We ran r2SCAN meta-GGA on N interstitial migration in HfZrO4 [Pc, no. 7] (ordered ferroelectric, 3- charge state) and found that its migration barrier along [1 0 0] is 1.26 eV, its diffusion barrier in the (0 1 0) plane (upper limit) is 1.32 eV and its upper-bound migration barrier for 3D percolation is 2.05 eV.